optB88-vdW predicts that neutral magnesium on the zinc site (Mg_Zn) in Mg2ZnSb2 [P3m1] (relative to the pure elements, supercell of 45 atoms) (remark: doubtful: it includes the strain energy of another functional's geometry) has a defect formation energy of -0.8 eV. DFT (PBEsol) predicts that neutral iridium on the cobalt site (Ir_Co) (site 2 of 2) in IrCo6Ni [P-6m2] (relative to the pure elements, supercell of 24 atoms) has a defect formation energy of 0.2 eV.